Calculated properties

crystal & space group & case & method & result \\
\hline
c-Si & - & vanadium at an interstitial site & r2SCAN & closest vanadium–silicon distance, charge state +2 2.46 Å; closest vanadium–silicon distance, charge state -1 2.36 Å \\
GeSi3 & P-4m2 & vanadium (V, which isn't a vacancy) on Ge's site, an ordered alloy & r2SCAN & closest vanadium–silicon distance, charge state 0 2.44 Å; V off-site displacement, q = 0 0.09 Å; closest vanadium–silicon distance, charge state -1 2.43 Å; V off-site displacement, q = -1 0.03 Å \\